Calculated properties

## a-InGaZnO4 (cooling rate 270 K/ps), O atom (neighbours Ga at 1.87 Å (which has 4 O), In at 2.14 Å (6 O), In at 2.25 Å (6 O), In at 2.33 Å (6 O)), defect-free quenched configuration #3, spectral broadening 1 eV, measured ZnO peak used as the energy calibration standard
r2SCAN with half a core hole results
remark: such values missed their lab check; a learned potential made the glass
O K-edge absorption threshold (taken at a cross-section of 0.25 Mb): 532.44 eV
normalized first moment of the O K-edge XAS spectrum over 528–548 eV: 538.56 eV
location of the 1st of 3 maxima in the O K-edge absorption cross-section: 533.8 eV
O K-edge photoabsorption peak location (no. 2 of 3): 537.5 eV
energy position of peak 3 of 3 in the O K-edge absorption spectrum: 544.9 eV